formula & symmetry & system & functional & remark & result \\
\hline
HfIr & Pm-3m & in the TiIr lattice & vdW-DF-cx & - & density of states within about 0.2 eV of the Fermi energy 0.783 states/eV per atom; Fermi-surface average of v$_F$ 6.757 10⁵ m/s \\
La$_4$SbP$_2$S & P2/m & - & HSE06 & - & density of states within about 0.2 eV of the Fermi energy 0.251 states/eV per atom; Hill shear modulus 43.87 GPa; isotropic Young's modulus in the Voigt–Reuss–Hill (VRH) scheme 109.5 GPa; VRH Poisson's ratio 0.247; longitudinal wave velocity of the polycrystalline aggregate 4.847 km/s; transverse wave speed c$_T$ in a polycrystalline solid 2.808 km/s \\
Mn$_3$FePd$_4$ & P4/mmm & - & r2SCAN & not the ground state & density of states within about 0.2 eV of the Fermi energy 0.497 states/eV per atom; spin polarization near the Fermi level -53.84 %; maximum atom-resolved spin moment 4.218 μB; orbital moment of the most magnetic element 0.004 μB \\
Sc$_6$AlSn & P4/mmm & strained +4.5% in shear between [001] and [100] & HSE06 & doubtful: the cells may differ in a second way, such as a distortion that only some of them made, so their differences needn't come from the stated change & density of states within about 0.2 eV of the Fermi energy 1.161 states/eV per atom; energy relative to the unstrained structure 5.416 meV per atom; shear stress σ$_s$ 2.110 GPa \\
CrB-type VB & - & uniaxial strain ∥ [010]: -4.5% & PBEsol & - & density of states within about 0.2 eV of the Fermi energy 0.285 states/eV per atom; Fermi-surface average of v$_F$ 3.753 10⁵ m/s; energy relative to the unstrained structure 40.66 meV per atom; uniaxial tensile stress (negative in compression) -33.73 GPa \\
Ti$_6$IrCo & I4/mmm & strained +6.75% in shear between [110] and [001] & GAM & - & density of states within about 0.2 eV of the Fermi energy 1.182 states/eV per atom; spin polarization near the Fermi level -1.35 %; maximum atom-resolved spin moment 1.143 μB \\
NiZn$_2$Cu$_4$ & R3m & - & HSE06 & - & density of states within about 0.2 eV of the Fermi energy 0.289 states/eV per atom \\
HfZr$_2$CoNi$_2$Al$_3$ & Amm2 & +2% (001) biaxial strain, out-of-plane dimension fixed & PBEsol & - & density of states within about 0.2 eV of the Fermi energy 0.724 states/eV per atom; energy relative to the unstrained structure 12.51 meV per atom; average in-plane normal stress (+ tensile, − compressive) 6.214 GPa \\
Ba$_2$YZrO$_6$ & C2/m & +2.25% (010) biaxial strain, out-of-plane dimension fixed & r2SCAN & - & density of states within about 0.2 eV of the Fermi energy 0.955 states/eV per atom; energy relative to the unstrained structure 12.98 meV per atom; average in-plane normal stress (+ tensile, − compressive) 5.939 GPa \\
Hf$_3$S$_2$Se$_2$Te$_2$ & P3m1 & strained +3.6% in shear between [1-100] and [0001] & LDA & - & density of states within about 0.2 eV of the Fermi energy 0.230 states/eV per atom \\
Zr8Rh & I4/mmm & on the lattice of Nb8Rh & r2SCAN & - & density of states within about 0.2 eV of the Fermi energy 1.129 states/eV per atom \\
PdPtGe & P6$_3$mc & -2.4% (0001) biaxial strain & SCAN & - & density of states within about 0.2 eV of the Fermi energy 0.305 states/eV per atom \\
Hf3Ti2In3 & Immm & - & r2SCAN & - & density of states within about 0.2 eV of the Fermi energy 0.738 states/eV per atom; Hill shear modulus 51.70 GPa; isotropic Young's modulus in the Voigt–Reuss–Hill (VRH) scheme 134.2 GPa; VRH Poisson's ratio 0.298; longitudinal wave velocity of the polycrystalline aggregate 4.256 km/s; transverse wave speed c$_T$ in a polycrystalline solid 2.282 km/s \\
Ir2B3 & P63/mmc & - & PBEsol & - & density of states within about 0.2 eV of the Fermi energy 0.233 states/eV per atom \\
Mn3Fe2Co2 & R3m & - & BEEF-vdW & - & density of states within about 0.2 eV of the Fermi energy 1.542 states/eV per atom \\
NbSnS2Se2 & P-3m1 & +1% biaxial strain in the (0001) plane & LDA (VWN) & - & density of states within about 0.2 eV of the Fermi energy 0.398 states/eV per atom \\
LaIrSbO6 & P312 & - & LDA & - & density of states within about 0.2 eV of the Fermi energy 0.694 states/eV per atom; spin polarization near the Fermi level -45.83 %; maximum atom-resolved spin moment 0.485 μB \\
KNi$_2$Te$_2$ & I4/mmm & - & LDA & - & density of states within about 0.2 eV of the Fermi energy 0.946 states/eV per atom; second-order elastic constant C$_{11}$ 72.34 GPa; second-order elastic constant C$_{12}$ 31.07 GPa; second-order elastic constant C$_{13}$ 41.86 GPa; second-order elastic constant C$_{33}$ 45.00 GPa; second-order elastic constant C$_{44}$ -14.11 GPa \\
LaAu$_2$SbAs & P4/nmm & - & HSE12s & - & density of states within about 0.2 eV of the Fermi energy 0.203 states/eV per atom \\
TiTaRu$_2$Al$_4$ & P4mm & - & optB86b-vdW & - & density of states within about 0.2 eV of the Fermi energy 0.702 states/eV per atom \\
PuOs$_2$Ge$_2$ & I4/mmm & - & mBEEF & - & density of states within about 0.2 eV of the Fermi energy 1.385 states/eV per atom; spin polarization near the Fermi level 59.17 %; maximum atom-resolved spin moment 5.268 μB \\
Ag$_2$Pd$_2$SbAs & P4mm & - & BLYP & - & density of states within about 0.2 eV of the Fermi energy 0.380 states/eV per atom \\
NpRh$_2$Ge$_2$ & I4/mmm & - & r2SCAN+SOC & - & density of states within about 0.2 eV of the Fermi energy 0.665 states/eV per atom; maximum atom-resolved spin moment 3.725 μB; largest single-atom μ$_{orb}$ (magnitude) 1.593 μB \\
Pd2NiSn4 & R-3m & +1.5% uniaxial strain along [1-100] & HSE06 & - & density of states within about 0.2 eV of the Fermi energy 0.290 states/eV per atom; energy relative to the unstrained structure 1.104 meV per atom; uniaxial tensile stress (negative in compression) 1.043 GPa \\